cubic Zr3Ti2TaO (zirconium titanium tantalum oxide) [Fd-3m] by r²SCAN → magnetic moment 0.00 μ_B/atom
monoclinic Sm2Au9Al3 intermetallic [C2/c] by r²SCAN (remark: 4f levels left out) → computed band gap 0.00 eV
Pd5BH4 [I4] by r²SCAN → ρ_calc 9.72 g/cm3, formation energy ΔE_cp relative to the most competing phases 67 meV per atom, atomization energy per atom 3.69 eV per atom, density of states at the Fermi level 0.20 per eV per atom
monoclinic LiWO2 (lithium tungsten oxide) [C2/c] by r2SCAN+U → formation enthalpy -1.83 eV per atom
NiGaGe [F-43m], spin-orbit: if heavy by r²SCAN → r2SCAN electron-phonon resistivity at room temperature in the lowest-resistivity direction, including any SOC correction 9.58 uOhm cm, resistivity anisotropy ρ_max/ρ_min (r2SCAN, with any spin-orbit correction) 1.00, r2SCAN Ziman electron-phonon resistivity at 77 K, SOC-corrected where applicable 1.51 uOhm cm, d ln ρ_e-ph/dT at room temperature (r2SCAN, SOC-corrected where applicable) 0.362 % per K, r2SCAN Drude scattering time τ of electrons at room temperature, including any SOC correction 9.3 fs, plasma frequency ω_p (r²SCAN, with any spin-orbit correction) 7.40 eV
rhombohedral MgZnO2 (magnesium zinc oxide) [R-3m], temperature: 300, grain: 20 by Boltzmann equation in r2SCAN → directionally averaged lattice thermal conductivity κ_L at room temperature from the r2SCAN phonon BTE 11.57 W m-1 K-1, minimum principal component of κ_ph(300 K) from the BTE at the r²SCAN level 10.03 W m-1 K-1, lattice thermal conductivity anisotropy ratio κ_max/κ_min at room temperature (BTE, r2SCAN) 1.23, average relative linewidth ⟨Γ/ω⟩ at room temperature from the r2SCAN phonon Boltzmann equation 2.76 %, off-diagonal fraction κ_OD/κ_L at room temperature (BTE, r2SCAN) 3.81 %, direction-averaged κ_L (r2SCAN, 300 K, 20 nm grains) 6.1 W m-1 K-1
rhombohedral ScTiS3 (scandium titanium sulfide) [R-3] by r²SCAN → shear elastic modulus 44 GPa, Young's modulus E 108 GPa
HgAs2 [P21/c] by r²SCAN → volume per atom 27.6 Å³/atom
trigonal WMo2O6 (tungsten molybdenum oxide) [P321] by Boltzmann equation in r2SCAN+U (remark: without scattering by spins) → lattice thermal conductivity anisotropy κ_max/κ_min at room temperature (r2SCAN+U, BTE) 1.12, r2SCAN+U BTE phonon thermal conductivity κ_ph in the direction of poorest heat conduction at room temperature 17.13 W m-1 K-1, isotropically averaged lattice contribution to the thermal conductivity at room temperature (DFT+U, r2SCAN functional) 18.5 W m-1 K-1
monoclinic Lu2O3 (lutetium oxide) [C2/c] by HSE → formation enthalpy -3.62 eV per atom [experimental value: Lu2O3 (cubic, Ia-3): formation enthalpy = -3.8932 eV/atom (298 K)]
tetragonal V2O5 (vanadium oxide) [P42/mbc], temperature: 900, bands: hse06, doping: 19 by Boltzmann transport with scattering in proportion to the density of states (r2SCAN's bands fitted to HSE06's, with spin-orbit coupling) → n-type Seebeck coefficient S (10¹⁹ cm⁻³, 900 K, DOS-proportional scattering) -406 μV/K, Seebeck coefficient at 900 K and a hole concentration of 10¹⁹ cm⁻³ (scattering rate proportional to the DOS) 578 μV/K
rhombohedral Ba13La2Ti16O48 (barium lanthanum titanium oxide) [R3m] by r²SCAN → shear elastic modulus 53 GPa, Young's modulus E 139 GPa